GGA-PBEsol predicts that tetragonal zircon BiVO4 (+0.8% isotropic strain within the (100) plane) has an electron effective mass of 1.22 m_e.
r²SCAN predicts that In5P4Sb (I-4m2) (-1.5% uniaxial strain along [001]) has a calculated band gap of 0.49 eV.
rev-vdW-DF2 gives Ga4N2PSb (Cm) a volume of 17.8 Å³/atom.
MACE-MPA-0 (machine-learned potential) predicts that Re7Fe (Fm-3m) (in the Mn7Fe lattice) has a bulk modulus of 1053 GPa.
HSE predicts that Ba2LuO3F (P4/nmm) has a formation energy of -3.35 eV/atom.
AFQMC predicts that KHI2 (R-3m) has a cohesive energy of 2.269 eV/atom.
SevenNet-l3i5 (machine-learned potential) gives CaCuO2 (Cmmm) a formation energy of -1.72 eV/atom.
r²SCAN gives Ni3S4 (Fd-3m) (pressurized to 8 GPa) a lattice constant a of 9.215 Å, a density of 5.166 g/cm³, a mean distance to the nearest neighbour of 2.152 Å, a shortest distance from S to its first shell of neighbours of 2.120 Å, a longest distance from S to its first shell of neighbours of 2.234 Å and a change in volume of -5.376 %. In the lab, Ni3S4 (Fd-3m) at ambient pressure shows a = 9.48 Å. In the lab, Ni3S4 (polydymite, Fd-3m) at ambient pressure shows a density of 4.77 g/cm³.
LDA predicts that Ta3Si (I-4) has a calculated band gap of 0.00 eV. As measured, Ta3Si (A15, Pm-3n) has a band gap of 0 eV (a metal, no gap).
HSE03 gives FeO (I4/mmm) (in the FeN lattice) a magnetic moment of 0.00 μB/atom.
r²SCAN gives Cd4SSe3 (Pmm2) (in the Hg4SSe3 lattice) a mean distance to the nearest neighbour of 2.624 Å and a mean distance from the Cd site to its 4 nearest neighbours of 2.650 Å.
MACE-MPA-0 (machine-learned potential) gives BaFeO2H (P4/mmm) a lowest optical phonon at the zone centre (negative if imaginary) of 141.4 cm⁻¹.